DFT results

V₂N (space group I4₁/amd)
functional: vdW-DF2
mean atomic volume: 11 Å3/atom

Si2CGe (space group Cm), (010) surface, 5.1 Å film
functional: DFT (PBEsol)
surface energy per unit area: 1.3 J m-2

CdZn₃O₄ (space group P3m1), Cu_Zn defect (site 2 of 3), sublattice concentration 1/12
functional: RPBE
remark: doubtful: it includes the strain energy of another functional's geometry
substitution energy E_sub: 2.6 eV

Sn2S3Se (space group Cm), sheet, 2 layers
functional: PBE+D3
remark: doubtful
E_vac − E_CBM: 5.1 eV